* tetragonal Ni<sub>15</sub>FeMn<sub>4</sub> in P4/mmm: r2SCAN 3d-projected local density of states at the Fermi level per eV per manganese atom 0.16, 3d-projected local density of states at the Fermi level per eV per iron atom 0.14, 3d-projected local density of states at the Fermi level per eV per nickel atom 0.39
* tetragonal ZnAu<sub>6</sub>Sc<sub>2</sub> in P4<sub>2</sub>/mnm: r2SCAN 3d-projected local density of states at the Fermi level per eV per scandium atom 0.76, 5d-projected local density of states at the Fermi level per eV per gold atom 0.066, 3d-projected local density of states at the Fermi level per eV per zinc atom 0.005
* SrMgCuGe2 in I-4m2: r2SCAN 4d-projected local density of states at the Fermi level per eV per strontium atom 0.18, 3d-projected local density of states at the Fermi level per eV per copper atom 0.11, 4s-projected local density of states at the Fermi level per eV per germanium atom 0.020, 4p-projected local density of states at the Fermi level per eV per germanium atom 0.36
* Ti3NTe in Cmcm: r2SCAN 3d-projected local density of states at the Fermi level per eV per titanium atom 1.14, 2p-projected local density of states at the Fermi level per eV per nitrogen atom 0.060, 5s-projected local density of states at the Fermi level per eV per tellurium atom 0.022, 5p-projected local density of states at the Fermi level per eV per tellurium atom 0.11
* Mn2Rh3Ga in Cmmm: r2SCAN 3d-projected local density of states at the Fermi level per eV per manganese atom 0.24, 4d-projected local density of states at the Fermi level per eV per rhodium atom 0.45, 4s-projected local density of states at the Fermi level per eV per gallium atom 0.022, 4p-projected local density of states at the Fermi level per eV per gallium atom 0.14
* orthorhombic Co<sub>6</sub>Zr<sub>5</sub>Mg in Immm: r2SCAN 4d-projected local density of states at the Fermi level per eV per zirconium atom 0.44, 3d-projected local density of states at the Fermi level per eV per cobalt atom 0.16
* tetragonal CoNb<sub>4</sub>Ge in P4/mcc: r2SCAN 4d-projected local density of states at the Fermi level per eV per niobium atom 0.90, 3d-projected local density of states at the Fermi level per eV per cobalt atom 0.64, 4s-projected local density of states at the Fermi level per eV per germanium atom 0.019, 4p-projected local density of states at the Fermi level per eV per germanium atom 0.12
* orthorhombic PdTiGe in Pnma: r2SCAN 3d-projected local density of states at the Fermi level per eV per titanium atom 0.25, 4d-projected local density of states at the Fermi level per eV per palladium atom 0.046, 4s-projected local density of states at the Fermi level per eV per germanium atom 0.001, 4p-projected local density of states at the Fermi level per eV per germanium atom 0.036
* tetragonal Ga<sub>3</sub>Ir<sub>4</sub>MnLa<sub>2</sub> in P-4m2: r2SCAN 5d-projected local density of states at the Fermi level per eV per lanthanum atom 0.42, 4f-projected local density of states at the Fermi level per eV per lanthanum atom 0.046, 3d-projected local density of states at the Fermi level per eV per manganese atom 0.20, 5d-projected local density of states at the Fermi level per eV per iridium atom 0.27, 4s-projected local density of states at the Fermi level per eV per gallium atom 0.051, 4p-projected local density of states at the Fermi level per eV per gallium atom 0.28
* Mn3RhPd12 in P4/mmm: r2SCAN 3d-projected local density of states at the Fermi level per eV per manganese atom 0.15, 4d-projected local density of states at the Fermi level per eV per rhodium atom 1.40, 4d-projected local density of states at the Fermi level per eV per palladium atom 0.76
* Mg3Pt2 in C2/m: r2SCAN 5d-projected local density of states at the Fermi level per eV per platinum atom 0.18
* ε-Fe<sub>2</sub>C in P-31m: r2SCAN 3d-projected local density of states at the Fermi level per eV per iron atom 0.76, 2p-projected local density of states at the Fermi level per eV per carbon atom 0.11
* orthorhombic In<sub>3</sub>Y<sub>2</sub>La<sub>2</sub> in Cmmm: r2SCAN 5d-projected local density of states at the Fermi level per eV per lanthanum atom 0.93, 4f-projected local density of states at the Fermi level per eV per lanthanum atom 0.079, 4d-projected local density of states at the Fermi level per eV per yttrium atom 0.53, 5s-projected local density of states at the Fermi level per eV per indium atom 0.034, 5p-projected local density of states at the Fermi level per eV per indium atom 0.21
* YMnGa$_4$ in Cmcm, orthorhombic: r2SCAN 4d-projected local density of states at the Fermi level per eV per yttrium atom 0.51, 3d-projected local density of states at the Fermi level per eV per manganese atom 0.65, 4s-projected local density of states at the Fermi level per eV per gallium atom 0.059, 4p-projected local density of states at the Fermi level per eV per gallium atom 0.26
* rhombohedral Ag<sub>3</sub>Cu<sub>8</sub>Y in R3m: r2SCAN 4d-projected local density of states at the Fermi level per eV per yttrium atom 0.96, 3d-projected local density of states at the Fermi level per eV per copper atom 0.11, 4d-projected local density of states at the Fermi level per eV per silver atom 0.039
* orthorhombic Ga<sub>4</sub>CuRu<sub>3</sub> in Pmmm: r2SCAN 4d-projected local density of states at the Fermi level per eV per ruthenium atom 0.42, 3d-projected local density of states at the Fermi level per eV per copper atom 0.043, 4s-projected local density of states at the Fermi level per eV per gallium atom 0.010, 4p-projected local density of states at the Fermi level per eV per gallium atom 0.096